Simulation summary

Calculations on a neutral Ir vacancy (VIr) in Y₂IrNi (No. 225) (32-atom cell) with optB88-vdW yield a density of states within about 0.4 eV of the Fermi level of 0.568 states/eV per atom.